Calculated properties

| formula | case | method | remark | result |
|---|---|---|---|---|
| reaction CHCHCHCHCCHC* + O* → CCHCHCHCCHC* + OH* on the Rh(111) surface | - | harmonic transition-state theory on r²SCAN+rVV10//rev-vdW-DF2 | the same calculation in rev-vdW-DF2 missed its lab check on barriers; the slab's lower magnetic state isn't used | log10 of the forward rate constant in s⁻¹ (200 °C, per site at unit coverages) -0.8; log10 of the forward rate constant in s⁻¹ (300 °C, per site at unit coverages) 1.7; log10 of the forward rate constant in s⁻¹ (400 °C, per site at unit coverages) 3.5; log10 of the backward rate constant in s⁻¹ (300 °C, per site at unit coverages) 1.2 |
| aqueous cleavage of the Ga-O bond of Ga(OH)2(H2O)-OIn(OH)2(H2O) (a cluster model of an oxide of In, Ga, Zn or Sn, such as IGZO or ITO) by HF2⁻ | pathway with the entering group first bound to the metal, at 1 M etchant with 3 more explicit waters | B3LYP-D4/C-PCM | this method missed its lab check; rough, as its top isn't a saddle; the metal has fewer neighbors than in many solids, so may react far more easily than its film; the metal may hold too few waters; ωB97M-V's barriers on metals are below measured ones; forms with a further bridge, which can be much lower, were left out | Gibbs energy rise at 25 °C (between the two points that set ωB97M-V's barrier) 15.5 kJ/mol |